Computed values

α-cristobalite SiO2(101) with 4.9 single silanols per nm², reaction Al-O-H* + TiCl4 → Al-O-TiCl3* + HCl (next cycle's ligand exchange; following O-H* + AlMe3 → O-AlMe2* + CH4 and then O-AlMe2* + H2O → O-AlMe(OH)* + CH4 and then O-AlMe(OH)* + H2O → O-Al(OH)2* + CH4; the grafted Al is bonded to one O and one OH of the surface), 1.63 nm² cell / transition-state theory on r2SCAN+rVV10 (remark: this method missed its lab check on barriers; the starting surface has a lower form) / log10 of the gas-surface reaction rate per available site (s⁻¹) at a reactant partial pressure of 1 Torr and 400 °C 4.4 / decadic logarithm of the unimolecular rate constant (s⁻¹) for reaction of the adsorbed complex at 100 °C 5.1 / decadic logarithm of the unimolecular rate constant (s⁻¹) for reaction of the adsorbed complex at 200 °C 6.9 / decadic logarithm of the unimolecular rate constant (s⁻¹) for reaction of the adsorbed complex at 300 °C 8.0 / decadic logarithm of the unimolecular rate constant (s⁻¹) for reaction of the adsorbed complex at 400 °C 8.8
amorphous InZnO_x (In/Zn = 1/2), Zn atom (bonded to 4 O; 3.56 Å from the defect) at an O vacancy (charge +2; the missing O was bonded to 1 In and 3 Zn; nearest metals Zn at 1.9 Å, Zn at 2.3 Å, In at 2.3 Å, Zn at 2.6 Å and Zn at 2.9 Å) / r²SCAN (remark: such values missed their lab check; a learned potential made the glass) / C_Q (e²qQ/h) of ⁶⁷Zn 19.6 MHz / ηQ 0.42
Ga3≡N• dangling bond near the Si3N4/polar GaN interfaces, 1.0 Å into the GaN from interface 2, the N face, (000-1), of GaN against Si3N4, total charge 0, reaction: N• + H2 → N-H + H / HSE (remark: one path at one site in one model; the dangling bond's spin starts on another atom; not checked against measurements) / reaction energy at infinite separation of reactants and products 0.25 eV
aluminum nitride, pair made of B at the Al position and a N interstitial, charge 0, spin 1/2, about Cs symmetry, nucleus: Al with 4 N at 1.88 to 1.91 Å, 4.21 Å from the atom with the most spin, mean of 2 alike / DD-PBE0 on HSE06 geometries / quadrupole coupling constant CQ(²⁷Al) 1.70 MHz / site spin magnetisation (Voronoi-cell integration) 0.003 electrons
c-boron nitride, pair made of C at the B position and C at the B position, charge +1, spin 1/2, about Cs symmetry, nucleus: C with 3 N at 1.45 Å, part of the defect and with the most spin / r2SCAN on HSE06 geometries (remark: in a test radical the isotropic part was over 25% off the all-electron value) / A_iso(¹³C) 258 MHz / ¹³C anisotropic hyperfine parameter b (A∥ = a + 2b) 81.7 MHz
thermal ALD of TaN on N-terminated ε-TaN(10-11) by sequential exposure to TaI5 and N2H4, doses: 10 Pa for 2 s then 100 Pa for 10 s, with 5 s purges / a mean-field microkinetic model on rev-vdW-DF2 (worse than guessing on published processes) (remark: this model missed its lab check; the model lacks some of a nitride's states, so a lack of growth may be false; no growth of TaN; that may be false, as this functional puts deposition too far uphill) / net GPC (N, 100 °C) 0.00 atoms/nm² / net GPC (Ta, 100 °C) 0.00 atoms/nm²
Sn diffusion along the Σ5 (310)[001] symmetric tilt grain boundary in fcc Rh / GGA-PBEsol (remark: the same calculation in r2SCAN missed its lab check; may depend on the cell's width) / barrier to tin migration by an interstitial or interstitialcy mechanism along [1-30] 1.05 eV
VN in P-6m2, Cl migration by the interstitial mechanism, at rest Cl takes a site of N and pushes that atom out, at the highest saddle for diffusion in three dimensions, Cl next to 3 N and 4 V / r²SCAN / lower vibrational energy ħω of Cl perpendicular to the migration path (host atoms fixed) 55 meV / higher vibrational energy ħω of Cl perpendicular to the migration path (host atoms fixed) 77 meV
beta-silicon nitride, pair made of an O interstitial and an O interstitial, net spin 0 μB at charge 0 and 1 μB at charge -1, in a metastable form at charge -1 / r²SCAN (remark: a lower electronic state was found; other motions may carry the capture; such barriers missed their lab check, and real ones can be far lower) / electron capture barrier from Marcus theory (initial charge state 0) 1.01 eV
rutile titanium dioxide in No. 136, Ru at the Ti position, charge +3, spin 1/2, about Cs symmetry, nucleus: Ti with 6 O at 1.84 to 2.11 Å, 3.09 Å from the atom with the most spin, mean of 2 alike / PBEsol on HSE06 geometries (remark: hardly checked against measurements for such a metal) / ⁴⁷Ti Fermi contact term a_iso -10.2 MHz / A_dip(⁴⁷Ti) (A∥ = A_iso + 2A_dip) -1.99 MHz
reaction Hf(HN(CH3)2)(N(CH3)2)(NH2)* → Hf(N(CH3)2)(NH2)* + HN(CH3)2* on Hf/N-terminated HfN(100) / harmonic transition-state theory on r2SCAN+rVV10//rev-vdW-DF2 (remark: the same calculation in rev-vdW-DF2 missed its lab check on barriers; the barrier may be too low, as DFT didn't follow the whole path) / log₁₀ of the forward rate constant kf (s⁻¹) at 200 °C 6.1 / log₁₀ of the forward rate constant kf (s⁻¹) at 300 °C 7.3 / log₁₀ of the forward rate constant kf (s⁻¹) at 400 °C 8.2 / log10(k_rev/s⁻¹) at 300 °C, per site at unit coverages 6.5
uncovered (10-10) surface of hexagonal wurtzite-type ZnO, ordered monolayer of the thiol C11H24OS (R-SH → RS* + H*, R = 11-hydroxyundecyl, H* on a surface anion), 4.47 molecules per nm², 3 per cell / rev-vdW-DF2 (remark: this kind of calculation missed its lab check; such tilts were far too large) / mean θ_tilt (tail axis to surface normal) 39.7 deg
amorphous indium gallium zinc oxide with an atomic ratio of In:Ga:Zn = 3:1:1, O atom (bonded to 1 In and 3 Zn; 2.77 Å from the defect) at an O vacancy with one H 2.1 Å away (charge -1; as H on metal; the missing O was bonded to 1 In and 3 Zn; the metals nearest to the vacant site are Zn at 1.6 Å, Zn at 1.9 Å, In at 2.0 Å, Zn at 2.7 Å and Zn at 3.3 Å) / r²SCAN (remark: such values missed their lab check; a learned potential made the glass; it may ionize in a larger cell; metals trap two of the electrons, and in HSE06 such forms are almost never as stable as charge +1) / ¹⁷O QCC (C_Q) 2.69 MHz / ηQ 0.32
Ga-doped polar orthorhombic Hf0.75Zr0.25O2 (Pca2₁) with Ga on 12.5% of cation sites and charge-compensating vacancies on 3.12% of O sites, stress-free, one quasi-random Hf21Zr7Ga4O62 cell, single domain, axis 1 the long one and 3 along the polarization as counted from fluorite / HSE (remark: not checked against measurements; the polar phase is strongly distorted) / piezoelectric coefficient d33 -2.1 pm/V / piezoelectric coefficient d31 -4.9 pm/V / piezoelectric coefficient d32 -1.7 pm/V / piezoelectric coefficient d15 -4.2 pm/V / piezoelectric coefficient d24 6.2 pm/V / thin-film piezoelectric coefficient d33,f along c, substrate-clamped -3.63 pm/V
nitrogen substituting for silicon with added hydrogen close to the interface between Si3N4 and Si(001), 4.3 Å into the Si from interface 1 / r²SCAN (remark: one site in one model; the passivant doesn't stay bonded at the defect; this method missed its lab check) / Si–H bond length in charge state 0 1.484 angstrom / harmonic ν(Si-H) at charge state 0 2211 1/cm / anharmonic Si–H stretching frequency, charge state 0 2130 1/cm / harmonic Si-D bond-stretching wavenumber, charge state q = 0 1591 1/cm / anharmonic ν(Si-D), q = 0 1550 1/cm
HZO in No. 7, pair made of Sc at the Hf position and Si at the Hf position, polar orthorhombic phase, Hf and Zr in alternate (001) planes, charge 0, spin 1/2, about C1 symmetry, nucleus: Sc with 7 O at 2.04 to 2.80 Å, part of the defect, 2.8 Å from the atom with the most spin / DD-PBE0 on HSE06 geometries (remark: transition-metal guests' couplings missed their lab check; a lower, rearranged state exists) / Fermi contact hyperfine coupling of ⁴⁵Sc -2.94 MHz / b(⁴⁵Sc) (where A∥ = a + 2b) 0.69 MHz
a-Ta2O5 with OH coverage of 4.7 nm⁻², Ta atom (in Cl3Ta; bonded to 3 Cl, and to 3 O of the surface) of the adsorbed product of the step O-H* + O-TaCl4* → (O)2TaCl3* + HCl (earlier: TaCl5 binds at O-H and loses Cl as HCl), coverage 0.79 per nm² / HSE06 ΔSCF on r2SCAN+rVV10 geometries (remark: not checked against measurements; one small patch, and a learned potential made the glass; the surface is metastable, as it has a lower form; the product may have lower forms; less sure for a transition metal in a compound) / Ta 4f7/2 XPS peak shift in binding energy, referenced to Ta with 5 bonded Cl neighbours in TaCl5 vapour -3.15 eV
silicon vacancy close to the Si(001)/Al2O3 interface, 1.8 Å into the Si from interface 2, the lower (001) face of Si against Al2O3, at a site bonded to 4 Si / HISS (remark: one site in one model; the defect moves or rebonds away from this site; includes a wider rearrangement of the stack; not converged with the cell's size; the same calculation in HSE06 missed its lab check) / effective U for charge state +1 -1.19 eV
clean GaAs(110) surface, etch step *GaF + HF(g) → *GaF-F + H (on 1 As) (HF splitting its H-F bond; once the site has reacted with 1 HF), 1.35 nm² cell / rev-vdW-DF2//r2SCAN+rVV10 (remark: not checked against measurements; a higher saddle may lie on the way; the saddle covers only a later part of the step) / energy barrier from the adsorbed reactants to the transition state 0.73 eV / barrier height relative to the separated reactants -0.11 eV
4H-SiC (P63mc) doped with magnesium to 1.3×10²¹ cm⁻³ (2.78% of the silicon sites), periodic array of neutral dopants, site beside 4 C (quasi-cubic), at the undoped r2SCAN lattice, site symmetry 3m, no spin-orbit coupling / TASK on r2SCAN geometries (remark: not checked against measurements; another form is close in energy, and other methods may prefer it; a negative gap means that bands overlap) / energy separation of filled and empty bands in the doped crystal at the calculated k-points -0.058 eV
HBr adsorbed on bare ZrN(100), coverage 0.73 per nm², reacted: split into Br (on Zr) and H (on Zr), 1 Br-H bond opened / r2SCAN+rVV10 (remark: the program warned about an electronic state) / nonlocal correlation contribution to the adsorption energy (dispersion) -0.12 eV
dissociation of adsorbed CH3NC(CH3)NCH2O into adsorbed CH3NC(CH3)NCH2 and O on Cu(111) / r2SCAN+rVV10//rev-vdW-DF2 (remark: the same calculation in rev-vdW-DF2 missed its lab check) / ETS − EIS, with the adsorbed reactant as initial state 1.04 eV
aqueous-phase scission of the aluminum–nitrogen bond in Al(NH2)2(NH3)-NHAl(NH2)2(NH3) (a molecular model for AlN) by the HF2⁻ ion, 3 further explicit waters, etchant at 1 mol/L, a path on which the metal first binds the new group / ωB97M-V/SMD//B3LYP-D4 (remark: this method missed its lab check; includes the metal's uptake of water; the metal may hold too few waters; forms with a further bridge, which can be much lower, were left out) / ΔG(separated reactants → reactant complex) at 25 °C -201.1 kJ/mol / G_rel of the 1st TS (forming Al–F bond, 25 °C, zero at separated reactants) -175.2 kJ/mol / Gibbs free energy of the intermediate (bond intact, new non-water ligand on the metal) relative to the separated reactants at 25 °C -214.8 kJ/mol / G(TS2) − G(separated reactants) for the Al–N bond-breaking step at 25 °C -171.2 kJ/mol / Gibbs energy ΔG of the post-reactive complex relative to the reactants at infinite separation (25 °C) -233.3 kJ/mol
near-interfacial V_O center in the SiO2 (amorphous)/β-Ga2O3(010) stack, 0.9 Å into the β-Ga2O3 from interface 1, at a site bonded to 3 Ga / HISS (remark: one site in one model; the same calculation in HSE06 missed its lab check) / Fermi-level position of the +2/0 charge-state crossover above the β-Ga2O3 VBM 3.58 eV
H at the coincidence interface of Rh(111) with O-terminated α-quartz SiO2(0001), one solute atom per 0.81 nm², matched at 13:4 surface cells, rotated by 13.9°, SiO2 strained by -1.5% and -1.5% / GGA-PBEsol (remark: the same calculation in r2SCAN missed its lab check; an idealized interface, with no sites tried inside the SiO2; the fracture surfaces are metastable; the bare oxygen-rich face may have a lower form) / free-surface minus interface segregation energy per solute atom (Rice-Wang, negative = embrittling), with the solute on the Rh fracture surface -0.79 eV
silicon adatom on molybdenum (100) / transition-state theory on RPBE with PBEsol's prefactor (remark: the same calculation in r2SCAN+rVV10 missed its lab check on barriers) / hopping rate per path in the easiest direction at 25 °C 1.5e-13 s⁻¹ / hopping rate per path in the easiest direction at 100 °C 2.2e-08 s⁻¹ / hopping rate per path in the easiest direction at 250 °C 0.017 s⁻¹ / hopping rate per path in the easiest direction at 400 °C 32 s⁻¹
PF* → F* + P* on Al/Ru-terminated RuAl(110) / harmonic transition-state theory on RPBE//rev-vdW-DF2 / log₁₀ of the forward rate constant kf (s⁻¹) at 200 °C 11.1 / log₁₀ of the forward rate constant kf (s⁻¹) at 300 °C 11.3 / log₁₀ of the forward rate constant kf (s⁻¹) at 400 °C 11.4 / log10(k_rev/s⁻¹) at 300 °C, per site at unit coverages 8.2
amorphous InGaO_x (In/Ga = 1/1), Ga atom (bonded to 5 O at 1.88 to 2.06 Å), defect-free, quenched sample 8 / HSE06 on r2SCAN geometries (remark: such values missed their lab check; a learned potential made the glass; the sign means little, as η is near 1) / quadrupole interaction constant C_Q of the ⁷¹Ga nucleus -16.5 MHz
orthorhombic iridium monosilicide in No. 62, W at the Si position / RPBE on r2SCAN geometries (remark: not checked against measurements) / dissolution energy of W with elemental bulk W and Si as reference states 2.28 eV
molybdenum at the coincidence-lattice interface between the (0001) face of Ru and the (001) face of TiN, substituting for Ru 1.0 Å from the interface plane, one solute atom per 1.01 nm², matched at 16:11 surface cells, rotated by 4.3°, TiN strained by 3.1% and -0.2% / r²SCAN (remark: not checked against measurements; an idealized interface, with no sites tried inside the TiN) / segregation energy relative to a substitutional site in bulk Ru (negative = favorable segregation) -0.26 eV
supported Cu_6 cluster on bare m-WO3(001), unreacted with the surface / r2SCAN+rVV10 (remark: this method missed its lab check; the flat form isn't level) / heaped or upright form energy, taken relative to the flat-lying form -0.71 eV
protonolysis reaction In(OH)Cl2(g) + H2O(g) → In(OH)2Cl(g) + HCl(g) / CCSD(T)//ωB97X-D3(BJ) / enthalpy of reaction at 298 K 77.0 kJ/mol